Relaxed structures from a DFT study of interstitial O near the interface of amorphous Al2O3 on amorphous InGa3Zn2O8

They can include metastable forms and reference structures, such as a clean host or a free molecule. Learned potentials proposed many of the starting structures, and made any amorphous part.

A periodic cell (Al104Ga60In20O317Zn40), relaxed in HSE06:
541
Lattice="11 11 0 -11 11 0 0 0 25.3497" pbc="T T T"
Ga -2.633 3.934 0.224
O -3.135 9.356 0.222
O 7.866 9.363 0.216
Ga -2.633 14.941 0.222
O 0.271 9.9 0.276
O 0.275 20.9 0.273
In 2.528 3.892 0.398
In 2.523 14.9 0.407
O -5.389 7.19 0.711
O 5.613 7.191 0.703
Zn -3.465 11.298 0.694
Zn 7.538 11.308 0.692
Zn -7.41 11.672 0.665
Zn 3.582 11.685 0.665
Ga -1.42 9.076 0.927
Ga -5.461 16.237 0.931
Ga -1.42 20.081 0.921
Ga 3.431 7.33 0.969
Ga 5.536 16.236 0.951
Ga 3.44 18.336 0.98
O -2.056 5.489 1.141
O 3.684 5.463 1.106
O -2.051 16.492 1.142
O 3.681 16.468 1.117
In -0.028 6.188 1.228
O 1.507 7.714 1.166
O -5.211 14.174 1.189
O 5.784 14.183 1.2
In -0.023 17.19 1.227
O 1.511 18.716 1.169
O -2.025 2.854 1.601
O -2.031 13.859 1.601
O 0.337 0.993 1.737
Zn -0.076 2.88 1.655
O -7.724 10.119 1.745
O 3.273 10.123 1.733
O 0.331 11.993 1.732
O -8.032 13.296 1.661
O 2.965 13.304 1.669
Zn -0.083 13.879 1.655
Zn -9.569 9.691 1.887
Zn 1.433 9.688 1.885
O -2.025 10.532 2.145
O 8.978 10.54 2.135
O -4.724 11.335 2.184
O 6.28 11.35 2.179
O 0.737 4.483 2.332
O -1.127 7.79 2.327
O 0.743 15.48 2.326
O -1.126 18.796 2.32
Ga -4.958 13.081 2.602
Ga 6.036 13.089 2.615
O 3.927 7.817 2.73
O -5.021 5.508 2.787
Zn -2.7 6.393 2.774
O -7.072 7.817 2.751
O -5.011 16.505 2.764
Zn -2.695 17.404 2.771
O -3.752 7.986 3.112
O 7.249 7.997 3.082
Ga -0.714 11.378 3.131
Ga 10.28 11.385 3.134
Zn -2.319 3.633 3.3
Ga -5.392 7.285 3.322
Ga 5.612 7.286 3.28
Zn -2.338 14.657 3.287
Ga 3.843 9.881 3.442
Ga -8.178 13.007 3.443
Ga -7.156 9.871 3.456
In -3.718 9.996 3.471
In 7.287 10.004 3.457
Ga 2.818 13.019 3.453
O 0.371 9.835 3.591
O 0.365 20.838 3.59
O -6.351 13.528 3.842
O 0.954 6.734 3.888
O -3.73 13.415 3.94
O 4.646 13.532 3.86
Zn -6.225 15.564 3.884
Zn 4.776 15.567 3.919
O 0.944 17.732 3.878
Ga -0.291 8.076 3.962
O 7.263 13.417 3.954
Ga -0.297 19.079 3.959
Ga 1.261 4.825 4.064
O -8.141 11.35 4.137
O 2.855 11.355 4.127
Ga 1.253 15.822 4.064
O -1.021 1.833 4.284
O -2.321 5.214 4.309
Zn 2.815 7.135 4.281
O -1.008 12.819 4.288
O -2.324 16.226 4.309
Zn 2.798 18.131 4.289
O -5.587 9.74 4.387
O 5.419 9.759 4.359
O 1.753 2.951 4.553
O 3.103 5.203 4.635
O 1.745 13.957 4.564
O 3.093 16.206 4.657
O 8.616 10.656 4.95
O -8.052 8.91 5.016
O 2.968 8.915 4.999
O -2.389 10.648 4.962
O -5.876 7.202 5.147
O 5.137 7.214 5.108
Zn -9.411 10.328 5.118
Zn 1.605 10.322 5.117
Ga -2.702 12.493 5.219
Ga 8.282 12.491 5.236
Ga -5.521 13.434 5.545
O -0.959 8.011 5.643
Ga 5.471 13.427 5.569
O -5.101 15.24 5.602
O 5.893 15.239 5.632
O -0.985 19.007 5.63
O 0.521 4.691 5.805
O 0.506 15.701 5.801
Zn -0.325 2.914 5.859
Ga 4.644 8.854 5.935
Zn -0.325 13.921 5.862
Ga -6.4 8.83 5.966
O -4.366 12.136 6.119
In -3.207 4.962 6.214
O 6.631 12.137 6.153
In -3.209 15.967 6.216
Zn 4.809 5.854 6.37
Zn 4.793 16.851 6.425
O -2.259 2.837 6.512
In 2.432 3.824 6.483
O -2.262 13.837 6.502
In 2.421 14.87 6.503
Zn -0.253 6.319 6.596
Zn -0.275 17.323 6.591
In -1.896 9.549 6.714
In 9.069 9.539 6.702
O 0.596 10.282 6.71
O -6.963 13.404 6.712
O 4.018 13.442 6.723
O 0.563 21.28 6.699
O -6.463 10.414 6.992
O 4.534 10.449 6.951
O 7.056 9.135 7.208
O -3.91 9.15 7.251
O 0.937 2.457 7.428
Ga -4.694 10.795 7.382
O -1.817 5.698 7.468
O 1.317 7.047 7.51
Ga 6.297 10.792 7.453
O 0.93 13.497 7.45
O -1.824 16.694 7.48
O 1.298 18.054 7.488
O -4.705 17.003 7.631
O 3.629 5.048 7.673
O -4.703 5.996 7.66
O 4.224 8.046 7.728
Zn 1.459 11.632 7.749
O 3.598 16.086 7.732
O -6.788 8.023 7.779
Ga 0.854 8.746 7.801
Zn -9.524 11.588 7.762
Ga 0.826 19.745 7.787
O -2.155 11.245 8.093
O 8.771 11.223 8.105
Ga -6.575 12.883 8.423
Ga 4.402 12.923 8.433
O -0.891 8.838 8.482
In -2.974 13.206 8.493
In 8.012 13.218 8.499
O -0.921 19.836 8.477
Zn 2.916 6.684 8.63
Ga 3.842 9.778 8.601
Ga -7.149 9.753 8.664
O -4.891 12.142 8.699
O 6.089 12.199 8.714
Zn 2.848 17.689 8.703
In -4.83 7.801 8.794
In 6.147 7.8 8.792
O 3.113 11.719 8.845
O -8.973 9.483 8.918
O -7.873 11.706 8.869
Ga -5.596 15.803 8.894
O 2.05 9.459 8.95
O -3.917 14.973 9.037
Ga 5.439 15.821 8.96
O -3.886 3.995 9.091
Ga 0.333 2.72 9.193
Ga 0.346 13.75 9.225
Zn -2.224 5.14 9.253
Zn -2.273 16.142 9.258
O -1.372 3.209 9.544
O 5.497 9.751 9.516
O -5.534 9.675 9.638
O -1.374 14.219 9.551
O -6.554 14.266 9.626
O 4.453 14.296 9.643
O 0.219 0.846 9.665
O 0.243 11.872 9.69
O 1.569 3.921 9.831
Ga -1.422 10.943 9.802
Ga 9.549 10.932 9.798
O 4.751 6.276 9.859
Ga -1.498 7.898 9.935
O 1.584 14.952 9.864
Ga -1.531 18.892 9.926
O -6.141 6.287 9.973
O -3.204 7.25 9.969
O -3.238 18.232 9.965
O -0.867 6.242 10.347
Zn -9.11 11.007 10.348
Zn 1.921 11.035 10.341
O -0.938 17.236 10.38
Zn -4.723 11.235 10.566
Zn 6.256 11.268 10.567
O -2.797 12.015 10.571
O 8.195 12.018 10.584
O 2.237 6.856 10.731
O 2.12 17.882 10.66
Ga 3.031 3.259 10.794
Ga 3.065 14.348 10.841
O -1.234 9.473 10.995
O -1.261 20.461 10.996
In 0.748 5.363 11.217
In 0.711 16.391 11.214
O -8.039 9.779 11.339
O 2.968 9.812 11.356
O -8.604 12.681 11.495
O 2.433 12.739 11.508
Ga 4.079 6.307 11.605
In -1.852 2.593 11.698
In -1.851 13.601 11.689
Zn -3.198 6.294 11.769
Zn -3.192 17.325 11.791
Ga 4.406 17.359 11.769
Ga 2.184 19.265 11.911
O 3.418 4.569 12.031
Ga 2.177 8.324 11.954
O -0.033 3.542 12.077
O 5.813 7.985 12.098
O -5.696 12.015 12.067
O 5.314 12.011 12.098
O -0.015 14.533 12.079
O -2.799 15.459 12.147
O 3.565 15.648 12.061
O -2.812 4.444 12.166
O 5.866 6.524 12.329
O -4.952 6.914 12.419
Zn -7.33 11.125 12.529
Zn 3.654 11.177 12.537
O -0.706 1.05 12.824
Ga 1.069 1.509 12.82
O -0.716 12.062 12.819
Ga 1.06 12.542 12.793
Ga -1.171 9.099 12.854
Ga -1.158 20.098 12.855
O 3.378 7.396 13.021
O -2.524 7.842 12.968
O 0.596 8.32 12.995
O 3.483 18.465 12.996
O -2.56 18.868 13
O 0.605 19.314 12.991
O 0.673 5.638 13.312
O 0.643 16.646 13.311
Ga -4.821 12.857 13.408
Ga -4.279 8.244 13.548
O -9.02 11.041 13.534
O 1.955 11.06 13.522
Ga 6.226 12.765 13.475
Ga 6.769 8.524 13.595
O -2.977 13.101 13.612
Zn 4.138 4.182 13.749
O 8.062 13.093 13.664
O 6.015 14.602 13.708
O -5.006 14.667 13.673
Al 0.14 4.055 13.836
O -4.442 10.037 13.793
Al -3.168 15.081 13.831
Al 0.148 15.055 13.849
Zn 4.168 15.12 13.785
Al -3.176 4.067 13.856
O 6.691 10.303 13.9
O 1.376 13.791 14.046
O 1.356 2.787 14.05
Al 0.735 7.058 14.285
Al 0.707 18.064 14.29
O -1.285 10.026 14.437
O 9.715 10.025 14.442
O -1.458 4.04 14.614
Ga -1.552 11.948 14.58
Ga 9.458 11.946 14.602
O -1.466 15.002 14.595
O -3.5 5.595 14.816
Al -7.249 7.503 14.835
Al 3.749 7.504 14.807
O -3.478 16.611 14.776
O 4.228 5.728 15.024
O 5.814 7.664 15.037
O 4.221 16.71 15.023
O -5.208 7.621 15.113
O -7.592 9.304 15.107
O 3.399 9.31 15.089
O -5.474 12.366 15.121
Al -8.949 10.48 15.172
Al 2.035 10.486 15.157
O 5.556 12.413 15.226
O 2.105 6.819 15.316
O -0.649 7.288 15.317
Al -4.514 10.85 15.325
O 2.102 17.814 15.279
O -0.661 18.302 15.338
O 3.325 3.454 15.505
Al 6.538 10.948 15.495
O 3.319 14.446 15.53
Al -5.09 16.817 15.587
Al -5.112 5.811 15.652
Al -2.205 6.496 15.727
Al -2.227 17.519 15.733
Al 1.509 2.524 15.826
Al 1.51 13.519 15.821
O -0.421 1.923 15.895
O 0.857 4.3 15.91
Al 2.563 5.14 15.871
Al -1.011 8.997 15.928
O -2.92 11.386 15.909
O -0.432 12.908 15.881
O 0.842 15.299 15.875
Al 2.55 16.137 15.858
O 0.708 9.664 16.041
O 8.162 11.393 16.019
Al -1.023 20.018 15.952
O 0.708 20.674 16.047
O -2.686 8.223 16.098
O -8.658 11.973 16.055
O 2.336 11.965 16.056
O -2.707 19.247 16.097
Al -6.171 13.722 16.159
Al 4.82 13.746 16.218
Al -1.116 3.591 16.393
Al -1.135 14.575 16.377
O -5.22 9.806 16.533
O -5.129 15.147 16.458
O 5.853 15.164 16.526
O 5.767 9.81 16.552
Al 6.62 8.225 16.743
Al -6.884 9.353 16.75
Al 4.102 9.361 16.732
Al -4.349 8.229 16.75
O -1.935 5.211 16.946
O -1.951 16.197 16.921
O -2.824 2.912 16.985
O -6.904 7.64 17.013
O 4.131 7.651 17.008
O -2.833 13.884 16.962
O -4.249 17.396 17.146
O -4.241 6.396 17.191
Al -3.616 15.435 17.344
Al -3.607 4.461 17.373
Al -2.945 12.222 17.474
Al 8.087 12.269 17.549
O 2.671 5.311 17.615
O -8.042 10.209 17.637
O 2.955 10.206 17.641
O 2.644 16.308 17.604
O -6.59 12.97 17.66
O 4.38 12.979 17.702
O 1.649 2.584 17.781
Al 1.205 9.633 17.774
O 1.629 13.583 17.769
Al 1.207 20.643 17.777
Al -8.215 12.045 17.911
Al 2.767 12.038 17.922
Al 2.954 6.985 18.141
O -0.707 9.132 18.123
Al 2.928 17.977 18.146
O -0.723 20.147 18.114
O -0.566 3.499 18.208
O 1.498 7.971 18.237
O -0.584 14.493 18.192
O 1.48 18.975 18.234
Al 1.284 4.357 18.336
O -4.366 11.627 18.335
O 6.63 11.643 18.332
Al 1.272 15.348 18.341
Al 0.045 1.834 18.547
O 6.926 8.542 18.472
O -4.058 8.552 18.478
O -1.538 11.832 18.474
O 9.477 11.869 18.545
Al 0.02 12.822 18.524
O 0.224 5.756 18.602
O -10.003 11.232 18.589
O 0.994 11.232 18.578
O 0.214 16.751 18.595
Al -3.649 6.852 18.947
Al -1.445 16.081 18.94
Al -3.66 17.843 18.924
Al -1.432 5.087 18.96
Al -0.148 7.459 18.964
Al -0.161 18.458 18.953
O -3.391 4.808 19.096
O -1.904 6.888 19.099
O -3.405 15.807 19.065
O -1.914 17.884 19.067
Al -5.759 12.569 19.205
Al 5.222 12.57 19.231
Al -1.44 10.27 19.342
Al -4.526 10.075 19.398
Al 6.471 10.075 19.391
Al 9.564 10.277 19.354
O -6.188 9.371 19.636
O 4.813 9.374 19.645
O -7.494 11.95 19.657
O 3.483 11.938 19.681
O 3.564 6.811 19.77
O 3.55 17.805 19.768
O 1.981 4.266 20.069
O -4.947 6.457 20.098
O 6.058 6.452 20.091
O -4.934 13.924 20.129
O 6.058 13.928 20.139
O 1.972 15.259 20.067
O -2.933 10.104 20.222
O 8.064 10.098 20.217
O 0.569 12.916 20.239
O 0.591 1.915 20.258
Al -9.914 11.167 20.481
Al 1.085 11.17 20.47
Al -4.76 15.712 20.521
Al 6.239 15.716 20.529
Al -6.004 7.849 20.624
Al 5.005 7.849 20.624
O -8.8 9.758 20.591
O 2.187 9.75 20.589
O -5.187 11.478 20.622
O 5.819 11.481 20.625
O -1.118 4.714 20.682
O 0.282 7.512 20.684
Al -7.123 10.488 20.665
Al 3.861 10.469 20.678
O -1.134 15.722 20.666
O 0.273 18.517 20.673
Al 3.04 5.512 20.816
O -0.462 10.347 20.77
Al 3.03 16.506 20.817
O -0.458 21.339 20.78
Al 1.413 3.055 21.247
Al 1.394 14.046 21.242
O 4.462 4.607 21.386
O 4.455 15.611 21.391
Al 0.142 5.839 21.534
Al 1.819 8.162 21.531
Al -4.329 12.83 21.477
Al 6.668 12.834 21.485
Al 0.127 16.845 21.519
Al 1.817 19.162 21.527
O -4.66 8.624 21.581
O 6.346 8.615 21.588
O 1.9 6.266 21.922
O -7.319 8.201 21.875
O 3.687 8.221 21.872
Al -3.292 9.587 21.881
Al 7.706 9.59 21.882
O 1.882 17.26 21.915
O -3.725 4.89 22.035
O -2.655 13.356 21.974
O 8.342 13.361 21.977
O -3.723 15.886 22.027
Al -2.037 4.232 22.147
Al -2.033 15.228 22.143
O -9.898 11.411 22.277
O 1.102 11.421 22.264
O -8.219 13.454 22.253
O 2.769 13.465 22.255
O 0.516 3.999 22.396
O 0.484 14.987 22.385
O -6.992 10.938 22.473
O 4.004 10.944 22.477
Al -0.279 10.191 22.582
Al -0.279 21.188 22.592
O -1.808 9.065 22.708
Al -6.772 14.393 22.654
Al 4.22 14.398 22.66
O -1.811 20.069 22.712
O -1.125 6.043 22.767
O -3.798 11.107 22.843
O 7.2 11.113 22.844
O -5.285 13.456 22.84
O 5.709 13.463 22.845
O -1.132 17.047 22.758
O 0.907 8.844 23.034
Al -8.425 11.828 23.039
Al 2.57 11.836 23.037
O 0.907 19.836 23.033
Al -4.346 5.774 23.445
O -5.912 6.407 23.427
O 5.089 6.412 23.417
Al -4.344 16.777 23.435
Al -1.67 7.485 23.539
Al -6.707 7.923 23.475
Al 4.295 7.929 23.472
Al -5.529 10.812 23.505
Al 5.467 10.82 23.51
Al -2.472 12.365 23.458
Al 8.53 12.372 23.461
Al -1.67 18.486 23.538
O -1.675 3.78 23.941
O -0.968 11.482 23.864
O 10.03 11.485 23.87
O -1.68 14.787 23.942
O -3.341 7.12 24.025
O -3.34 18.121 24.023
Al 0.09 3.974 24.065
O -5.533 9.152 24.13
O 5.466 9.158 24.13
Al 0.086 14.972 24.062
O -6.885 14.485 24.413
O 4.108 14.489 24.419
O -8.034 8.035 24.631
O 2.963 8.032 24.625
O -8.847 11.557 24.691
O 2.146 11.56 24.686
O -4.306 4.592 24.832
Al 1.127 8.4 24.774
Al -5.231 13.585 24.762
Al 5.764 13.595 24.768
O -4.303 15.595 24.824
Al 1.131 19.398 24.775
O -5.827 11.859 24.891
O 5.169 11.868 24.895
O -3.415 12.903 24.862
O 7.583 12.914 24.863
O 0.973 5.153 25.009
O -0.659 7.711 24.981
Al 6.652 8.198 25.048
O 0.971 16.154 25.002
O -0.656 18.711 24.979
O 0.562 2.598 25.066
Al -4.35 8.193 25.051
O 0.554 13.598 25.066
Al 0.443 0.756 25.219
Al 0.438 11.756 25.217
